Calculated properties

crystal  symmetry  case  method  volume [Å^3/atom]
Al2GaNP2  Imm2  pressure: 1.5 GPa  vdW-DF2  18
CaCs2H2F2  I4/mmm  pressure: 2 GPa  DFT-HSE06  21